DFT results

hBN with C on B(0,0) B(1,1) B(2,0) N(0,-1) N(0,0) N(1,1) at (+1, 0)% strain / our DFT code (PBE) / ZPL position: 1.755 eV / total Huang–Rhys factor S: 2.44 / excited-to-ground-state difference in static dipole moment (Δμ): 15.2 D / ground-state-to-triplet energy gap: 1.36 eV
charge-neutral OV centre with a single back-site carbon in 3C-SiC under an applied strain of (−1, −1, 0)% / our DFT code (r2SCAN) / ZPL position: 1.444 eV / total Huang–Rhys factor S: 1.58 / radiative lifetime: 18.9 ns
NV (charge state −1, cap = 2 × Ge, back = C) in zinc-blende SiC with strain components (−2%, −2%, −0.5%) / VASP (PBE, k-mesh) / ZPL position: 0.9641 eV / radiative lifetime: 110 ns / Stark-effect dipole Δp<sub>z</sub>: 1.30 D
negatively charged NV defect in diamond subjected to a strain ε = (−0.5%, −0.5%, 0%) / ΔSCF r2SCAN / ZPL position: 1.920 eV